DFT results

| Crystal | Symmetry | Theory | Result |
|---|---|---|---|
| Ce2PuN2Te2 | C2/m | r2SCAN | states at the Fermi level per eV per atom of its element (Ce 5d) 0.073; states at the Fermi level per eV per atom of its element (Ce 4f) 1.12; states at the Fermi level per eV per atom of its element (Pu 6d) 0.14; states at the Fermi level per eV per atom of its element (Pu 5f) 0.95; states at the Fermi level per eV per atom of its element (N 2p) 0.026; states at the Fermi level per eV per atom of its element (Te 5s) 0.004 |
| La2PBr2 | P-3m1 | r2SCAN+rVV10 | states at the Fermi level per eV per atom of its element (La 5d) 0.65; states at the Fermi level per eV per atom of its element (La 4f) 0.091; states at the Fermi level per eV per atom of its element (P 3p) 0.046; states at the Fermi level per eV per atom of its element (Br 4p) 0.040 |
| NbVPd2 | P4/mmm | r2SCAN | states at the Fermi level per eV per atom of its element (Nb 4d) 0.94; states at the Fermi level per eV per atom of its element (V 3d) 1.06; states at the Fermi level per eV per atom of its element (Pd 4d) 0.33 |
| Cr2Y2C3 | C2/m | r2SCAN | states at the Fermi level per eV per atom of its element (Y 4d) 0.32; states at the Fermi level per eV per atom of its element (Cr 3d) 0.92; states at the Fermi level per eV per atom of its element (C 2p) 0.083 |
| SnAu2Te3 | C2/m | r2SCAN+rVV10 | states at the Fermi level per eV per atom of its element (Au 5d) 0.22; states at the Fermi level per eV per atom of its element (Sn 5s) 0.17; states at the Fermi level per eV per atom of its element (Sn 5p) 0.15; states at the Fermi level per eV per atom of its element (Te 5s) 0.017; states at the Fermi level per eV per atom of its element (Te 5p) 0.56 |
| W2V3 | C2/m | r2SCAN | states at the Fermi level per eV per atom of its element (V 3d) 1.19; states at the Fermi level per eV per atom of its element (W 5d) 0.50 |
| AlGaCu6Sr2 | R-3m | r2SCAN | states at the Fermi level per eV per atom of its element (Sr 4d) 0.55; states at the Fermi level per eV per atom of its element (Cu 3d) 0.11; states at the Fermi level per eV per atom of its element (Ga 4s) 0.035; states at the Fermi level per eV per atom of its element (Ga 4p) 0.68; states at the Fermi level per eV per atom of its element (Al 3p) 0.80 |
| VMnRu | P3m1 | r2SCAN | states at the Fermi level per eV per atom of its element (V 3d) 0.61; states at the Fermi level per eV per atom of its element (Mn 3d) 0.47; states at the Fermi level per eV per atom of its element (Ru 4d) 0.42 |
| Zn3Ag | P6_3/mmc | r2SCAN | states at the Fermi level per eV per atom of its element (Ag 4d) 0.032; states at the Fermi level per eV per atom of its element (Zn 3d) 0.004 |
| In2Ni3Se2 | R-3m | r2SCAN | states at the Fermi level per eV per atom of its element (Ni 3d) 0.77; states at the Fermi level per eV per atom of its element (In 5s) 0.17; states at the Fermi level per eV per atom of its element (In 5p) 0.14; states at the Fermi level per eV per atom of its element (Se 4p) 0.34 |
| V5LiCl12 | C2/m | r2SCAN+U+rVV10 | states at the Fermi level per eV per atom of its element (V 3d) 1.12; states at the Fermi level per eV per atom of its element (Cl 3p) 0.060 |
| SnGaCu4 | Cmcm | r2SCAN | states at the Fermi level per eV per atom of its element (Cu 3d) 0.098; states at the Fermi level per eV per atom of its element (Ga 4s) 0.052; states at the Fermi level per eV per atom of its element (Ga 4p) 0.49; states at the Fermi level per eV per atom of its element (Sn 5s) 0.076; states at the Fermi level per eV per atom of its element (Sn 5p) 0.39 |
| Pt9PdMg2 | P4/mmm | r2SCAN | states at the Fermi level per eV per atom of its element (Pd 4d) 0.74; states at the Fermi level per eV per atom of its element (Pt 5d) 0.89 |
| MgZr3Cu4 | I4/mmm | r2SCAN | states at the Fermi level per eV per atom of its element (Zr 4d) 1.26; states at the Fermi level per eV per atom of its element (Cu 3d) 0.15 |
| Mn3Ir5 | Cmmm | r2SCAN | states at the Fermi level per eV per atom of its element (Mn 3d) 0.44; states at the Fermi level per eV per atom of its element (Ir 5d) 0.89 |
| Zn5Au3Ca2 | P-4m2 | r2SCAN | states at the Fermi level per eV per atom of its element (Ca 3d) 0.48; states at the Fermi level per eV per atom of its element (Au 5d) 0.054; states at the Fermi level per eV per atom of its element (Zn 3d) 0.006 |
| InTiHf2C | P4/mmm | r2SCAN | states at the Fermi level per eV per atom of its element (Hf 5d) 0.70; states at the Fermi level per eV per atom of its element (Ti 3d) 1.12; states at the Fermi level per eV per atom of its element (In 5s) 0.008; states at the Fermi level per eV per atom of its element (In 5p) 0.089; states at the Fermi level per eV per atom of its element (C 2p) 0.076 |
| Zn5Pd4Sr2 | Fmmm | r2SCAN | states at the Fermi level per eV per atom of its element (Sr 4d) 0.43; states at the Fermi level per eV per atom of its element (Pd 4d) 0.11; states at the Fermi level per eV per atom of its element (Zn 3d) 0.006 |
| Sr3Au4Zn2Al2 | P-3m1 | r2SCAN | states at the Fermi level per eV per atom of its element (Sr 4d) 0.56; states at the Fermi level per eV per atom of its element (Au 5d) 0.069; states at the Fermi level per eV per atom of its element (Zn 3d) 0.005; states at the Fermi level per eV per atom of its element (Al 3p) 0.80 |
| Cu3V4O12 | Im-3 | r2SCAN+U | states at the Fermi level per eV per atom of its element (Cu 3d) 0.22; states at the Fermi level per eV per atom of its element (V 3d) 0.68; states at the Fermi level per eV per atom of its element (O 2p) 0.046 |
| AuAgCa | C2/m | r2SCAN | states at the Fermi level per eV per atom of its element (Ca 3d) 0.29; states at the Fermi level per eV per atom of its element (Ag 4d) 0.027; states at the Fermi level per eV per atom of its element (Au 5d) 0.043 |
| Cs2KTe3 | Cmcm | r2SCAN+rVV10 | states at the Fermi level per eV per atom of its element (Te 5s) 0.007; states at the Fermi level per eV per atom of its element (Te 5p) 0.60 |
| La4RuGe3 | Pmm2 | r2SCAN | states at the Fermi level per eV per atom of its element (La 5d) 0.56; states at the Fermi level per eV per atom of its element (La 4f) 0.065; states at the Fermi level per eV per atom of its element (Ru 4d) 0.31; states at the Fermi level per eV per atom of its element (Ge 4s) 0.022; states at the Fermi level per eV per atom of its element (Ge 4p) 0.24 |
| SrPt | P63/mmc | r2SCAN | states at the Fermi level per eV per atom of its element (Sr 4d) 0.27; states at the Fermi level per eV per atom of its element (Pt 5d) 0.11 |
| Al2Co2Ge | P-3m1 | r2SCAN | states at the Fermi level per eV per atom of its element (Co 3d) 1.05; states at the Fermi level per eV per atom of its element (Al 3p) 0.21; states at the Fermi level per eV per atom of its element (Ge 4s) 0.029; states at the Fermi level per eV per atom of its element (Ge 4p) 0.19 |
| Pd3RhLa2P4 | P-4m2 | r2SCAN | states at the Fermi level per eV per atom of its element (La 5d) 0.33; states at the Fermi level per eV per atom of its element (La 4f) 0.065; states at the Fermi level per eV per atom of its element (Rh 4d) 1.13; states at the Fermi level per eV per atom of its element (Pd 4d) 0.23; states at the Fermi level per eV per atom of its element (P 3p) 0.28 |
| In5Ag2Ca | Immm | r2SCAN | states at the Fermi level per eV per atom of its element (Ca 3d) 0.23; states at the Fermi level per eV per atom of its element (Ag 4d) 0.045; states at the Fermi level per eV per atom of its element (In 5s) 0.11; states at the Fermi level per eV per atom of its element (In 5p) 0.30 |
| CrFe | P4/nmm | r2SCAN | states at the Fermi level per eV per atom of its element (Cr 3d) 0.52; states at the Fermi level per eV per atom of its element (Fe 3d) 0.93 |
| τ-Al2Ni21B6 | - | r2SCAN | states at the Fermi level per eV per atom of its element (Ni 3d) 0.62; states at the Fermi level per eV per atom of its element (Al 3p) 0.17; states at the Fermi level per eV per atom of its element (B 2p) 0.13 |
| Al2La3Ge2 | Immm | r2SCAN | states at the Fermi level per eV per atom of its element (La 5d) 0.61; states at the Fermi level per eV per atom of its element (La 4f) 0.048; states at the Fermi level per eV per atom of its element (Al 3p) 0.22; states at the Fermi level per eV per atom of its element (Ge 4s) 0.008; states at the Fermi level per eV per atom of its element (Ge 4p) 0.080 |
| Bi2NiLa | P4/nmm | r2SCAN+rVV10 | states at the Fermi level per eV per atom of its element (La 5d) 0.62; states at the Fermi level per eV per atom of its element (La 4f) 0.12; states at the Fermi level per eV per atom of its element (Ni 3d) 1.09; states at the Fermi level per eV per atom of its element (Bi 6s) 0.023; states at the Fermi level per eV per atom of its element (Bi 6p) 0.47 |
| Ba2Rh3Bi4 | Fmmm | r2SCAN+rVV10 | states at the Fermi level per eV per atom of its element (Ba 5d) 0.25; states at the Fermi level per eV per atom of its element (Rh 4d) 0.67; states at the Fermi level per eV per atom of its element (Bi 6s) 0.017; states at the Fermi level per eV per atom of its element (Bi 6p) 0.40 |